We ran r²SCAN on Na2CdSnS4 in C2 and found that its E_f is -0.95 eV/atom.